Within DFT-r2SCAN, the (0001) surface of Ca4Ag3Bi in R-3m (ending in half a plane of Ag over Ca) is found to have an E_vac − E_F of 2.90 eV.
The (0001) surface of 1T-ZrS2 in P-3m1 (ending in S over Zr) was studied in r2SCAN+rVV10, where its S surface-atom displacement along the outward normal, referenced to the slab center equals 0.01 Å.
Al on Sb's site in orthorhombic Sb2Se3 in Pnma (site 4c at 0.25 0.25 0.44) was studied in r2SCAN+rVV10 with HSE06 band edges (remark: further charges may be stable; The perfect crystal gains by a distortion that a defect or a carrier set off in another calculation, so it is probably unstable at 0 K, and these numbers are for the undistorted form), where its number of unpaired electrons per defect of charge 0 equals 0.00, its number of unpaired electrons per defect of charge -1 equals 1 and its number of unpaired electrons per defect of charge -2 equals 0.00.
Within DFT-HSE06, a VO2(010) slab in Pca2_1, orthorhombic (outermost layer O, subsurface V, O and O, from the bulk band edges) is found to have a conduction band minimum below the vacuum level of 5.91 eV.
W vacancy in 2H-WSe2 in P63/mmc was studied in DFT-HSE06, where its zero-phonon transition energy for electron capture by the q = 0 defect equals 1.00 eV, its d_FC (electron capture, initial charge state 0) equals 0.09 eV, its average phonon energy for electron capture in charge state 0 equals 17 meV, its Huang–Rhys factor (lower bound) for electron capture in the 0 charge state equals 5.1, its classical barrier height E_b for radiationless electron capture at defect charge 0 equals 2.40 eV and its luminescence peak if a centre of charge 0 captures an electron radiatively equals 0.92 eV.
Within DFT-HSE06, a pair made of substitutional hafnium on the gallium site and substitutional calcium on the gallium site (Hf(Ga)–Ca(Ga)) in monoclinic Ga2O3 (remark: shallow levels aren't counted) is found to have a highest stable charge state of 1 e and a most negative stable charge state of 0 e.
Within DFT-r2SCAN, a CuSeO4(120) slab in P2_1/m, monoclinic (outermost layer O, subsurface O) is found to have an O surface-atom displacement along the outward normal, referenced to the slab center of 0.08 Å.
Within DFT-r2SCAN, an antiperovskite Ti3InC(100) slab in Pm-3m, cubic (outermost layer Ti2C, subsurface TiIn) is found to have an E_vac − E_F of 4.19 eV.
Within DFT-r2SCAN, an alpha2-Ti3Ga(0001) slab (outermost layer Ti3Ga, subsurface Ti3Ga) is found to have a Ti surface-atom displacement along the outward normal, referenced to the slab center of -0.06 Å and a Ga surface-atom displacement along the outward normal, referenced to the slab center of 0.01 Å.
Within r2SCAN with HSE06 band edges, magnesium on the silicon site (Mg(Si)) in olivine-type Mg2SiSe4 (under the most favorable growth conditions for the defect) is found to have a defect formation energy ΔH_D,q (q = +2, E_F = E_V) of 0.98 eV, a defect formation energy ΔH_D,q (q = +1, E_F = E_V) of 1.88 eV, a defect formation energy ΔH_D,q (q = 0, E_F = E_V) of 2.29 eV, a defect formation energy ΔH_D,q (q = -1, E_F = E_V) of 2.96 eV and a defect formation energy ΔH_D,q (q = -2, E_F = E_V) of 3.99 eV.
Within DFT-r2SCAN, a random alloy of Mn3Ni0.75Cu0.25N in Pm-3m, cubic is found to have a volume per atom of 11.8 Å^3/atom.
Within r2SCAN with HSE06 band edges, interstitial nitrogen (N(i)) in P4ON6 in Pnnm, orthorhombic is found to have a 0–0 transition energy for hole capture starting from charge state -1 of 3.15 eV, a structural relaxation energy after a defect of charge -1 captures a hole of 1.46 eV, a mean phonon energy of the q → q + 1 hole-capture transition with q = -1 of 84 meV, a classical energy barrier for hole capture by multiphonon emission at charge -1 of 0.49 eV, a peak photon energy emitted if hole capture by the -1 charge state is radiative of 1.69 eV and a FWHM at 300 K of the luminescence from hole capture by a centre of charge -1 of 0.86 eV.
N on O's site in Au2O3 in Fdd2 (site 16b at 0.02 0.33 0.13) was studied in r2SCAN with HSE06 band edges, where its FWHM at 300 K of the luminescence from hole capture by a centre of charge -1 equals 0.34 eV.
Within DFT-r2SCAN, a Sr3W2O9(001) slab in C2/c, monoclinic (outermost layer Sr, subsurface 3 O) is found to have a γ_surf of 0.63 J/m2.
Within DFT-HSE06, a pair made of interstitial gallium and substitutional arsenic on the nitrogen site (Ga(i)–As(N)) in wurtzite GaN is found to have an E_b (Fermi energy at the valence band edge, energy cost of separating the pair) of 0.32 eV, an E_b (Fermi energy at mid-gap, energy cost of separating the pair) of 0.72 eV, an E_b (Fermi energy at the conduction band edge, energy cost of separating the pair) of 0.72 eV and an E_b (neutral pair from neutral constituents, energy cost of separating the pair) of 0.72 eV.
Within DFT-HSE06, an AgGaTeSe(010) slab in Cc, monoclinic (outermost layer GaSe, subsurface AgTe, from the bulk band edges) is found to have an ionization potential (IP) of 5.67 eV.
Substitutional nitrogen on the selenium site (N(Se)) in monoclinic InSe (under the most favorable growth conditions for the defect) was studied in r2SCAN+rVV10 with HSE06 band edges, where its ΔH_f (E_F = E_VBM + E_g/2) equals 2.38 eV.
Within r2SCAN with HSE06 band edges, Al on Be's site in SrBe3O4 in P-62c (site 4f at 1/3 2/3 0.57, in the growth that favours it most) is found to have a ΔH_f (E_F = E_VBM + E_g/2) of -0.49 eV.
A neutral vacant molybdenum site (Vac(Mo)) in ZnMoO4 in P-1, triclinic (2i site at (0.49, 0.01, 0.24), Mo-rich conditions) was studied in DFT-r2SCAN, where its ΔM_tot equals 0.0 μB.
Within DFT-HSE06, the (201) surface of SrO2 in Pnma (ending in O over Sr, from the bulk band edges) is found to have a conduction band minimum below the vacuum level of 0.41 eV.
Within DFT-HSE06, a random alloy of Gd0.25Y0.75NbO4 in C2/c is found to have a calculated electronic band gap of 5.23 eV.
Within DFT-HSE06, a pair made of boron on the nitrogen site and substitutional aluminum on the boron site (B(N)–Al(B)) in hexagonal BN (remark: Al_B–B_N(+3) may not be converged) is found to have a net spin magnetic moment m_s at defect charge +3 of 1 μB.
Within DFT-r2SCAN, a Sc11Si10(110) slab in I4/mmm, tetragonal (outermost layer Si, subsurface 4 Sc) is found to have an E_vac − E_F of 3.34 eV.
Within r2SCAN with HSE06 band edges, S on F's site in CaAlSiO4F in C2/c (in the growth that favours it most) (remark: further charges may be stable) is found to have a ΔH_f (E_F = E_VBM + E_g/2) of 4.19 eV.
B on Mg's site next to B on Mg's site in MgO in Fm-3m was studied in DFT-HSE06, where its E_b (Fermi energy at the valence band edge, energy cost of separating the pair) equals 0.73 eV, its E_b (Fermi energy at mid-gap, energy cost of separating the pair) equals 0.73 eV and its E_b (neutral pair from neutral constituents, energy cost of separating the pair) equals 4.67 eV.
a BaRuO4F(001) slab in P-1, triclinic (outermost layer O, subsurface F, from the bulk band edges) was studied in DFT-HSE06, where its conduction band minimum below the vacuum level equals 5.19 eV.
Within r2SCAN+U, a random alloy of In0.5Fe1.5O3 in R-3c, rhombohedral is found to have an alloy mixing energy E_mix of 33.8 meV per atom, an enthalpic interaction parameter of 0.450 eV per shared site, a ρ of 5.82 g/cc and an excess volume over the linear Vegard interpolation between end members of 0.4 %.
Within r2SCAN+U, a Ni2Ge3O8(001) slab in C2/m, monoclinic (outermost layer a half layer of Ge, subsurface O) is found to have a Ge surface-atom displacement along the outward normal, referenced to the slab center of -1.54 Å.
a La4Cu6MnS10(001) slab in P-1, triclinic (outermost layer a half layer of S, subsurface Cu, from the bulk band edges) was studied in DFT-r2SCAN, where its conduction band minimum below the vacuum level equals 3.39 eV.
The (001) surface of Cu3Sn in I4/mmm (ending in half a plane of CuSn over 2 Cu) was studied in DFT-r2SCAN, where its Sn surface-atom displacement along the outward normal, referenced to the slab center equals -0.31 Å and its Cu surface-atom displacement along the outward normal, referenced to the slab center equals -0.75 Å.
Within DFT-r2SCAN, a half-Heusler YNiBi(100) slab (outermost layer YBi, subsurface Ni) is found to have an E_vac − E_F of 3.03 eV.
Within DFT-HSE06, a random alloy of Sr3Si0.875Ge0.125O in Pnma is found to have a calculated electronic band gap of 0.69 eV.